Computed values

hcp Sn (P63/mmc) / r2SCAN meta-GGA (remark: doubtful) / Fermi-surface average of vF: 13.00 10⁵ m/s
copper indium antimonide CuInSb (I4mm), same cell size and shape as AgInSb / HSE06 hybrid DFT (remark: doubtful) / Fermi-surface average of vF: 10.58 10⁵ m/s
Ag-Sn-Bi compound AgSnBi (I4mm) / rev-vdW-DF2 (remark: doubtful) / Fermi-surface average of vF: 8.582 10⁵ m/s
Hf2MnRh (P4/mmm) / rSCAN (remark: doubtful) / Fermi-surface average of vF: 4.370 10⁵ m/s
platinum germanide PtGe (P6_3/mmc), same cell size and shape as NiGe / DFT (PBEsol) (remark: doubtful) / Fermi-surface average of vF: 11.19 10⁵ m/s
Y-Ir-Zn compound Y2IrZn (P4/mmm) / DFT (PBEsol) (remark: doubtful) / Fermi-surface average of vF: 5.257 10⁵ m/s
L10 AuCu / TPSS (remark: doubtful) / Fermi-surface average of vF: 9.435 10⁵ m/s
WC-type ZrTe, +1.5% uniaxial deformation along [1-100] / AM05 / Fermi-surface average of vF: 2.564 10⁵ m/s
Ta-W-Cu compound TaW2Cu (Fm-3m) / r2SCAN meta-GGA (remark: doubtful) / Fermi-surface average of vF: 2.292 10⁵ m/s
FeCoPtNi (Pmmm), -0.5% biaxial strain in the (001) plane / r2SCAN meta-GGA (remark: doubtful) / Fermi-surface average of vF: 4.798 10⁵ m/s
Co-Cu-In compound Co2CuIn (P4/mmm) / SCAN (remark: doubtful) / Fermi-surface average of vF: 4.910 10⁵ m/s
ZrPd (P4/nmm), on the lattice of NbPd / DFT (PBEsol) (remark: doubtful) / Fermi-surface average of vF: 3.706 10⁵ m/s
Mn-Co-Cd compound Mn2CoCd (F-43m) / DFT (PBEsol) (remark: not the ground state) / Fermi-surface average of vF: 1.456 10⁵ m/s / max. atomic spin moment ms: 3.253 μB
AuPTe (Cm), -2.4% uniaxial deformation along [010] / MGGAC (remark: doubtful) / Fermi-surface average of vF: 6.896 10⁵ m/s
Hf-Ru-Cu compound HfRu2Cu (P4/mmm), under 12 GPa / DFT-LDA (remark: doubtful) / Fermi-surface average of vF: 3.597 10⁵ m/s
cubic TaN / DFT-LDA (remark: doubtful) / Fermi-surface average of vF: 9.880 10⁵ m/s